Computed values

## PtTe in R-3m, #166, Pt-site P, 1 in 14
DFT (r2SCAN) results
electronic density of states near the Fermi level (within about 0.4 eV): 0.461 states/eV per atom

## FePtNi2 in I4/mmm, #139, neutral Ni-on-Fe antisite (site 2 of 2), 48-atom cell, from the pure elements
DFT (r2SCAN) results
E_f: 0.7 eV

## WIrO6 in Fm-3m, Mo substituting for W, 1 in 4
DFT (r2SCAN) results
unit-cell parameter a: 7.529 Å
average distance from the impurity site to the 6 nearest atoms: 1.889 Å

## Y3SnC in R-3m, #166, C-site S, 1 in 7
SevenNet-0 (machine-learned potential) results
substitutional energy: -2.4 eV

## MgYAu2 in P4/mmm, (110) surface, 7.2 Å film
HSE12s results
electronic density of states near the Fermi level (within about 0.2 eV): 0.455 states/eV per atom

## Sc2SbTe(11-20) in R3m, #160, 8.1 Å film
HSEsol results
calculated band gap: 0.0 eV

## Sc3Sb2S in P-3m1, #164
hybrid DFT (HSE06) results
remark: doubtful: it includes the strain energy of another functional's geometry
formation energy from the elements: -1.4 eV atom⁻¹

## CaAuMg2Ga in Fmm2, #42
DFT (r2SCAN) results
V/N: 22 Å3/atom

## Na2CaGeBr6 in R3, #146, Br-site Se (site 1 of 2), 1 in 18
rev-vdW-DF2 results
net spin magnetic moment per cell: 1 μ_B
maximum spin magnetic moment on a single atom: 0.227 μ_B

## HfZrTiS3Se3 in R3, #146
PET-OMat-S+D3(BJ) (machine-learned potential) results
C44: 16.06 GPa
highest Γ-point phonon frequency of the simulation cell: 323.3 cm^-1
mixing enthalpy with respect to R3 Zr2TiS3Se3 and R3 Hf2TiS3Se3: 0.126 meV atom⁻¹
Voigt-Reuss-Hill Poisson ratio ν_VRH: 0.223

## MoSi2-type Ti2Pd in I4/mmm, Ta substituting for Ti, 1 in 18
DFT-PBEsol results
electronic density of states near the Fermi level (within about 0.4 eV): 0.781 states/eV per atom

## Ca2Pt2In3Ga in Cm, #8, Ca-site Y (next to 3 Ga, 7 In and 3 Pt), 1 in 8
hybrid DFT (HSE06) results
substitutional energy: -0.5 eV

## AgCu2Al2In2 in Amm2
r²SCAN+D4 results
remark: doubtful: the cell and its end members may not have kept one structure
mixing enthalpy with respect to I4mm AgCu2Al4 and I4mm AgCu2In4: 80.25 meV atom⁻¹

## Y8InSn5 in I-4, #82, neutral Y-on-Sn antisite (site 2 of 2), 28-atom cell, from the pure elements
SevenNet-l3i5 (machine-learned potential) results
E_f: 2.6 eV

## WNiIrCo in Ama2, #40
DFT (r2SCAN) results
remark: doubtful
formation energy from the elements: -0.1 eV atom⁻¹

## PdS in P4_2/mmc, #131, S-site Se, 6.25% Se
hybrid DFT (HSE06) results
calculated widest band gap in the vicinity of the Fermi level: 0.995 eV
calculated HOMO-LUMO energy gap ΔEHL: 0.995 eV
experiment: PdS (P42/m): band gap = 1.6 eV (approximate, n-type)

## BeCuGaSe3(010) in Cm, #8, 5.7 Å film
TASK results
ionisation energy: 5.1 eV

## Ba2SrO3 in Immm, #71, O-site Br (site 2 of 2), 16.7% Br
hybrid DFT (HSE06) results
calculated widest band gap in the vicinity of the Fermi level: 3.669 eV
calculated HOMO-LUMO energy gap ΔEHL: 0.000 eV

## ZrAgZn2 in P4/mmm, #123, Zn-site Cu, 1 in 16
PET-OMAD-S (machine-learned potential) results
substitutional energy: 0.4 eV

## W3GeSi5 in Fmm2, #42, neutral Ge-on-Si antisite (next to 5 Si and 5 W), 27-atom cell, from the pure elements
DFT-PBEsol results
E_f: 0.7 eV

## Al2Se3 in P3m1, #156, neutral H interstitial, 45-atom cell, Se-rich
DFT (LDA) results
remark: doubtful: it includes the strain energy of another functional's geometry
E_f: 0.9 eV

## MgCd2O3 in Cc, (010) surface, 5.2 Å film
evGW0@r²SCAN results
calculated band gap: 3.8 eV

## KRhF6(11-20) in R-3, #148, 7.5 Å film
DFT (r2SCAN) results
ionisation energy: 8.2 eV

## CaScCu2Ga2 in P-3m1, #164, neutral Cu monovacancy, 36-atom cell
DFT (r2SCAN) results
average outward relaxation of the first-neighbor shell around the defect: 0.021 Å
maximum host-atom displacement: 0.186 Å

## Ge2STe in Pmc2_1, #26, Ge-site Al (next to 1 S), 1 in 16
DFT (r2SCAN) results
remark: doubtful
net spin magnetic moment per cell: 0.111 μ_B
maximum spin magnetic moment on a single atom: 0.018 μ_B

## CuAl7 in P4/mmm, #123, Cu-site Mn, 1 in 8
hybrid DFT (HSE06) results
remark: doubtful
substitutional energy: -0.1 eV

## MnFe5PtPd in Amm2, #38, Pt-site Ni, 1 in 4
DFT (r2SCAN) results
electronic density of states near the Fermi level (within about 0.4 eV): 0.625 states/eV per atom
spin polarisation of the electronic states near the Fermi level: -55.21 %
net spin magnetic moment per cell: 77.05 μ_B
maximum spin magnetic moment on a single atom: 3.798 μ_B

## Sn4SeSTe2 in Pm, #6
PET-MAD-S 1.6 (machine-learned potential) results
V/N: 30 Å3/atom

## Cu15In4 in P4/mmm
HSE12s results
electronic density of states near the Fermi level (within about 0.4 eV): 0.247 states/eV per atom

## SrZnCl4(001) in I4_1/a, #88, 14.3 Å film
hybrid DFT (HSE06) results
calculated minimum direct energy gap: 5.904 eV

## K4PdP2S8 in P-1, #2, S-site Te (site 4 of 4), 1 in 16
r²SCAN+rVV10 results
calculated widest band gap in the vicinity of the Fermi level: 1.727 eV
calculated HOMO-LUMO energy gap ΔEHL: 1.727 eV

## La3Pd2Sn4(010) in C2/m, #12, 9.4 Å film
vdW-DF-cx results
remark: doubtful: it includes the strain energy of another functional's geometry
surface energy per unit area: 1.2 J m⁻²